TASK on r2SCAN geometries gives heavily Ce-doped In2O3 (Ia-3) with 3.12% substitution on the In sublattice (9.5×10²⁰ cm⁻³) (periodic array of neutral dopants, site beside 6 O, at the undoped r2SCAN lattice, site symmetry 2, no spin-orbit coupling) (remark: not checked against measurements; another form is close in energy, and other methods may prefer it; dopant states pin the Fermi level, so the carrier count is an estimate) a mean energy of the lowest majority-spin Ce f level in the conduction band (above the valence band edge) of 3.37 eV, a bottom of the lowest majority-spin Ce f level in the conduction band (above the valence band edge) of 3.32 eV, a top of the lowest majority-spin Ce f level in the conduction band (above the valence band edge) of 3.38 eV, a filling of the lowest majority-spin Ce f level in the conduction band of 57 % and a share on Ce of the lowest majority-spin Ce f level in the conduction band of 96 %.